Computed values

Q: What does DFT (PBE) give for Sc2Ta3C5 [R-3m]?
A: The G-modulus is 188.3 GPa and the tensile modulus is 451 GPa.

Q: What does r2SCAN+U give for CeZnF6 [R-3]?
A: The G-modulus is 16.4 GPa and the tensile modulus is 33 GPa.

Q: What does DFT (r2SCAN) give for MnCoSi4 [P4/mmm]?
A: The G-modulus is 135 GPa and the tensile modulus is 327 GPa.

Task: estimate the DFT (r2SCAN) result for Y2Ni2Pb [P4/mbm].
Answer: G-modulus 36 GPa and tensile modulus 94 GPa

Q: What does DFT (r2SCAN) give for Ba3MgO4 [P21/m]?
A: The G-modulus is 30 GPa and the tensile modulus is 80 GPa.

Q: What does DFT (PBE) give for WCuB [Cmcm]?
A: The G-modulus is 115 GPa and the tensile modulus is 296 GPa.

Task: estimate the r2SCAN+U result for Li2FeCrO4 [I-4m2].
Answer: G-modulus 106 GPa and tensile modulus 256 GPa

Q: What does DFT (r2SCAN) give for Li2PdGe [F-43m]?
A: The G-modulus is 37 GPa and the tensile modulus is 97 GPa.

Q: What does DFT (PBE) give for Ru4Os2Cu3 [P-3m1]?
A: The G-modulus is 128 GPa and the tensile modulus is 327 GPa.

Task: estimate the DFT (PBE) result for CrMnB4 [P-6m2].
Answer: G-modulus 211.4 GPa and tensile modulus 504 GPa

Task: estimate the r2SCAN+rVV10 result for ilmenite-type TiSnO3 [R-3].
Answer: G-modulus 30 GPa and tensile modulus 73 GPa

Q: What does r2SCAN+rVV10 give for KCuO [I4/mmm]?
A: The G-modulus is 16 GPa and the tensile modulus is 42 GPa.

Q: What does DFT (r2SCAN) give for NaGeH3 [R3m]?
A: The G-modulus is 3 GPa and the tensile modulus is 7 GPa.

Q: What does r2SCAN+rVV10 give for spinel CdFe2O4?
A: The G-modulus is 46 GPa and the tensile modulus is 127 GPa.

Q: What does DFT (r2SCAN) give for LaPdIn4 [Cmcm]?
A: The G-modulus is 31.8 GPa and the tensile modulus is 83 GPa.

Task: estimate the r2SCAN+rVV10 result for KNbV2O8 [P-3m1].
Answer: G-modulus 28 GPa and tensile modulus 69 GPa

Task: estimate the r2SCAN+U result for BeFe2(TeO3)4 [Cc].
Answer: G-modulus 27.1 GPa and tensile modulus 64.5 GPa

Task: estimate the r2SCAN+U result for Li3CrV2O6 [C2/m].
Answer: G-modulus 82.8 GPa and tensile modulus 206 GPa

Task: estimate the DFT (r2SCAN) result for GdBiNb2O8 [C2].
Answer: G-modulus 55 GPa and tensile modulus 146 GPa

Q: What does DFT (r2SCAN) give for EuCuAs [P63/mmc]?
A: The G-modulus is 48.2 GPa and the tensile modulus is 118 GPa.

Task: estimate the r2SCAN+rVV10 result for AgCuSe [C2/m].
Answer: G-modulus 15 GPa and tensile modulus 40 GPa

Task: estimate the DFT (r2SCAN) result for GdNi3Be2 [P6/mmm].
Answer: G-modulus 80.2 GPa and tensile modulus 202 GPa

Q: What does DFT (r2SCAN) give for GdRuC2 [Cmcm]?
A: The G-modulus is 96 GPa and the tensile modulus is 244 GPa.

Task: estimate the r2SCAN+U result for layered LiCrO2.
Answer: G-modulus 87.1 GPa and tensile modulus 216 GPa